an adsorbed F atom on an isolated single layer of 2D antimony in the buckled honeycomb phase was studied in dielectric-dependent range-separated hybrid r2SCAN, where its highest thermodynamically stable charge state equals 1 e and its stable charge state, min. equals -1 e.
the nitrogen-on-oxygen substitutional defect in In2O3 (amorphous) (O site, d(In–O) = 2.07, 2.08, 2.14 Å in the defect-free cell) was studied in HSE06 (remark: a learned potential made the glass; not checked against measurements, and a related check on crystals missed; the RPA puts such levels lower in energy; one site in one model), where its Ec − ε(+/-) equals 0.21 eV.
Within HSE06 on r2SCAN+rVV10 geometries, a free-standing HfO2 slab (parent phase: polar orthorhombic Pca21, orientation: (011), cation layers: 8) (P along c, 1 Cl⁻ added to the P+ surface and 1 H⁺ to the P− surface per 37 Å²) (remark: not checked against measurements) is found to have a surface energy σ (mean of both faces, relative to the crystal and free HCl at 0 K) of 1.0 J/m², a total energy referenced to the bulk monoclinic (P21/c) crystal and isolated HCl molecules at T = 0 K of 374.4 meV per cation and a bulk energy difference ΔE, parent phase minus monoclinic (P21/c) phase of 72.4 meV per cation.
An O atom (neighbours Ga at 1.85 Å (which has 4 O), In at 2.19 Å (6 O), In at 2.23 Å (6 O), In at 2.63 Å (6 O); 3.93 Å from the defect) at an O vacancy (charge +2; the missing O was bonded to 2 Ga and 1 Zn; nearest metals Ga at 2.3 Å, Zn at 2.4 Å, Ga at 2.4 Å, Ga at 3.1 Å and In at 3.5 Å) in am-InGaZnO4 (spectral broadening 1 eV, measured ZnO peak used as the energy calibration standard) was studied in LAK with a full core hole on r2SCAN geometries (remark: not checked against measurements; a learned potential made the glass), where its O K-edge XAS peak cross-section (1st of 3 peaks) equals 1.19 Mb, its O K-edge XANES peak height (absolute cross section, 2nd of 3 peaks) equals 0.77 Mb and its σ_peak (O K-edge XAS, peak 3 of 3) equals 0.37 Mb.
Within LAK on r2SCAN geometries, an H atom (neighbours In at 1.89 Å (which has 4 O), Zn at 1.99 Å (3 O), In at 2.40 Å (4 O); nearest O at 2.62 and 2.67 Å) at an O vacancy holding one H (charge +1; as H on metal; the missing O was bonded to 2 In and 2 Zn; nearest metals Zn at 2.0 Å, In at 2.2 Å, Zn at 2.2 Å, In at 2.3 Å and Ga at 3.7 Å) in a-In–Ga–Zn–O with cation ratio In:Ga:Zn = 5:1:6 (remark: such values missed their lab check, which had only other elements; a learned potential made the glass) is found to have a NQCC C_Q for ²H of 0.036 MHz and a quadrupolar asymmetry of 0.63.
Atomic sulfur adsorbed on the (111) surface of Ag (Fm-3m, #225) (unreconstructed, with the A step (close-packed, with a square microfacet), on the vicinal (557) surface with terraces 14.1 Å wide, one S per 8.6 Å of step, with S at the step, in an hcp hollow, bonded to 1 Ag of the step's foot and 2 Ag of the terrace) was studied in PBEsol (remark: not checked against measurements; on a coarse k-mesh; may be a saddle), where its energy relative to the most stable step site equals 0.48 eV.
the gas-phase DI channel e⁻ + BeF2 → 2e⁻ + BeF⁺ + F was studied in B2GP-PLYP-D3(BJ)//ωB97X-D3(BJ) (remark: not checked against measurements), where its thermodynamic threshold energy at 0 K equals 16.19 eV.
Within ωB97M-V//PBE0-D3(BJ), the gas-phase reaction Al(NEtMe)3 + NH3 → Al(NH2)(NEtMe)2 + HNEtMe (remark: not checked against measurements) is found to have a reaction enthalpy change, ΔH_rxn (298 K) of -5.5 kJ/mol, a ΔrG (298 K, 1 bar) of -18 kJ/mol, a ΔrG (500 K, 1 bar) of -28 kJ/mol and a ΔrG (700 K, 1 bar) of -38 kJ/mol.
The reaction HF(g) → HF(surface, split or whole) on HF-adsorbed hydroxylated hexagonal La2O3(0001) (3.3 HF nm⁻², rearranged OH termination) (in-plane supercell area: 1.20 nm2) was studied in r2SCAN+rVV10 (remark: not checked against measurements; a rebuilt layer, which a real surface needn't reach), where its mean energy change of the reaction on going from zero to this coverage equals -2.12 eV and its mean differential reaction energy over the coverage step from 1.7 per nm² to this coverage equals -2.25 eV.
Within CCSD(T)//PBE0-D3(BJ), the gas-phase reaction SiH3Me + NH3 → SiH3(NH2) + CH4 (remark: not checked against measurements; the barrier from the reactants' complex may be much higher) is found to have an enthalpy of activation at 298 K (one step, relative to separated reactants) of 212.7 kJ/mol.
The reaction HfCp2Cl2 → Hf(C5H5)2Cl* + Cl* (HfCp2Cl2 = dichlorobis(cyclopentadienyl)hafnium) at a full inhibitor layer of acetic acid (bound by AcOH → C2H3O2* + ½ H2; 6.7 per nm²), less one molecule per cell, on pristine Cu(111) (at a gas pressure of 10 Pa, in a 1.48 nm² simulation cell) was studied in transition-state theory on optB88-vdW//r2SCAN+rVV10 (remark: not checked against measurements; a product has no bond to the surface, and might desorb; the inhibitors move aside, over an unknown barrier; the product can fall back, so it assumes a further step that takes 1 s; with estimated vibrations), where its log10 of the net turnover frequency in s⁻¹ at 150 °C, neglecting competing reactions equals -21.8, its log10 of the net turnover frequency in s⁻¹ at 250 °C, neglecting competing reactions equals -20.2 and its log10 of the net turnover frequency in s⁻¹ at 350 °C, neglecting competing reactions equals -19.0.
gaseous RhOCl (name: chlorooxorhodium) was studied in B2GP-PLYP-D3(BJ)//ωB97X-D3(BJ), where its electronic energy of the S = 2 state relative to the S = 1 state equals 0.72 eV.
A Ti atom (bonded to 5 N at 2.08 to 2.13 Å and 1 O at 2.13 Å; in the electrode's outer plane) in a stack of TiN(001)/a-ZrO2/TiN(001) stack was studied in r2SCAN (remark: one small model of the interface; the stack has a lower, rebuilt form), where its q_Bader(Ti) in the ground state equals 1.93 e.
Within rev-vdW-DF2, cyclo[CH(SiH2)CHCHCHCH] adsorbed on Si-terminated IrSi(011) (axes b < a < c) is found to have a Bader charge on the adsorbate (net) of -0.67 e, a Δφ on adsorption at 1.57 nm² per adsorbate of -0.48 eV and a wavenumber of the stiffest harmonic adsorbate mode of 3105 cm^-1.
A silicon-site vacancy in zinc-blende SiGe (an ordered alloy, charge -2, spin 1, about C3v symmetry, nucleus: Ge with 4 Si at 2.40 to 2.41 Å, 4.1 Å from the atom with the most spin, mean of 3 alike) was studied in r2SCAN on HSE06 geometries (remark: the ground state is unsure; the isotropic part lacks core polarization), where its isotropic component of the germanium-73 hyperfine tensor equals -4.17 MHz and its ⁷³Ge dipolar hyperfine constant T (A∥ = a_iso + 2T) equals -0.74 MHz.
subsurface interstitial H under the Ru/Si-terminated CsCl-type RuSi(110) surface (9.6 H/nm² adlayer (7 per cell), weakest-bound atom placed in its most stable position at most 2.15 Å beneath the surface, all others adsorbed) was studied in BEEF-vdW on rescaled rev-vdW-DF2 geometries (remark: the same calculation in rev-vdW-DF2 missed its lab check on pure metals), where its energy relative to the H adatom equals 1.28 eV.